Computed values

CuPt-ordered InAlP2 (R3m) (-3.6% biaxial strain in the (0001) plane) was studied in GGA-PBEsol, where its hole conductivity effective mass (directional harmonic mean) equals 0.262 m₀, its energy difference ΔE with respect to the unstrained lattice equals 31.11 meV/atom and its average in-plane normal stress (+ tensile, − compressive) equals -6.290 GPa.

Within GGA-PBE, orthorhombic YScIn₂N₄ (Fmmm, No. 69) (uniaxial ε_[010] = +3%, ε⊥ = 0) is found to have a conduction-band effective mass of 0.17 m₀.

rhombohedral AgCrSSe (R3m, No. 160) (+0.5% [0001] uniaxial strain) was studied in GGA-PBEsol, where its length of lattice vector a equals 3.574 angstrom, its c equals 20.47 angstrom, its crystal density equals 5.962 g/cm3, its mean distance to the closest neighbouring atom equals 2.416 angstrom, its shortest Ag nearest-neighbour distance equals 2.389 angstrom and its maximum distance from Ag to its first-shell neighbors equals 2.389 angstrom.

CeAuSn (P63mc) was studied in GGA-PBEsol, where its spin polarization around the Fermi energy equals 92.89 % and its largest local spin magnetic moment μ_spin equals 0.859 Bohr magnetons.

Within PET-OMat-S (machine-learned potential), cubic CeNi₄Cd (F-43m, No. 216) (+1.5% [001] uniaxial strain) is found to have an energy difference ΔE with respect to the unstrained lattice of 1.065 meV/atom and a uniaxial normal stress (compression negative) of 1.541 GPa.

wurtzite aluminum monophosphide (uniaxial ε_[1-100] = +2%, ε⊥ = 0) was studied in GGA-PBEsol, where its total (electronic + ionic) dielectric constant equals 10.8. When unstrained AlP (F-43m) is measured, the static permittivity is 9.8 (300 K).

Within GGA-PBE, Cd3S2Se (I4/mmm) is found to have a crystal density of 6.087 g/cm3, a mean distance to the closest neighbouring atom of 2.731 angstrom, a length of lattice vector a of 3.955 angstrom, a c of 16.75 angstrom and a ⟨dNN⟩ (Cd site, 6-fold coordination) of 2.795 angstrom.

Within rev-vdW-DF2, tetragonal MgN₂ (I4/mmm, No. 139) is found to have an average volume per atom of 10.1 Å³/atom.

A two-dimensional structure of GeSb₂Se₄ was studied in rev-vdW-DF2 (remark: doubtful: the gap is so narrow that the bands may be crossed or inverted), where its calculated minimum direct energy gap equals 0.408 eV.

orthorhombic MoGeO₄ (Cmmm, No. 65) was studied in LDA, where its elastic-constant Debye temperature TD equals 679.6 K.

NaGe5 (P-421m) (+1% uniaxial strain along [110]) was studied in MACE-MPA-0 (machine-learned potential), where its average volume per atom equals 21.9 Å³/atom.

monoclinic In₂GaAlS₆ (Cm, No. 8) was studied in r²SCAN, where its average volume per atom equals 21.2 Å³/atom.